DFT results

rutile-type SiO2, Pd_Si, substitution level 1/8 / PET-OMat-S (machine-learned potential) / ΔE_sub: 7.45 eV
Ir3V (I4/mmm, No. 139), Cu_Ir (site 2 of 2), substitution level 1/24 / AM05 (remark: doubtful: it includes the strain energy of another functional's geometry) / ΔE_sub: 0.71 eV
ordered Sn0.25Ge0.375Si0.375 (P3m1, No. 156), In_Ge (site 3 of 3), substitution level 1/12 / PBE+rVV10L (remark: doubtful: it includes the strain energy of another functional's geometry) / ΔE_sub: 0.64 eV
HfMgSi2O7 (C2, No. 5), Cu_Mg, substitution level 1/4 / PBE / ΔE_sub: 5.23 eV
WSSe (P-6m2, No. 187), Cr_W (next to 6 Se), substitution level 1/12 / PBE+D3(BJ) (remark: doubtful) / ΔE_sub: 0.24 eV
AlInCdO4 (Imma, No. 74), P_O (next to 1 Al, 1 Cd and 2 In), substitution level 1/16 / MACE-MPA-0 (machine-learned potential) / ΔE_sub: 5.60 eV
Rb (Im-3m), Ba substituting for Rb, 1 in 32 / MACE-MPA-0 (machine-learned potential) / ΔE_sub: 0.57 eV
SnSi4C5 (P3m1), Bi substituting for Sn, 1 in 4 / PBE (remark: doubtful: it includes the strain energy of another functional's geometry) / ΔE_sub: 2.95 eV
ordered GaSe0.5S0.5 (P3m1, No. 156), As_Se (site 2 of 2), substitution level 1/8 / PBE+D3(BJ) / ΔE_sub: 1.65 eV
TiS2, I substituting for S in a sheet, 1 in 24 / LDA (remark: doubtful: it includes the strain energy of another functional's geometry) / ΔE_sub: -0.06 eV
AlLiPI (R3m, No. 160), Zn_Li, substitution level 1/7 / PET-MAD-S 1.6 (machine-learned potential) / ΔE_sub: -0.63 eV
Cu3BiS3 (P212121), Se substituting for S (site 2 of 3), 1 in 12 / MACE-MPA-0 (machine-learned potential) / ΔE_sub: 0.11 eV
CdCaGeP2 (P6_3mc, No. 186), Au_Cd, substitution level 1/6 / r2SCAN (remark: doubtful: it includes the strain energy of another functional's geometry) / ΔE_sub: 0.63 eV
Hf3ZrC3N (R3m), P substituting for C (site 3 of 3), 1 in 12 / PBEsol / ΔE_sub: 1.06 eV
Sn2In3Ag3 (P3m1, No. 156), Pb_In (next to 9 In and 3 Sn), substitution level 1/12 / PET-OMat-S (machine-learned potential) / ΔE_sub: 0.03 eV
VTaO5 (Pnma, No. 62), Mo_Ta, substitution level 1/4 / PBEsol (remark: doubtful) / ΔE_sub: 3.43 eV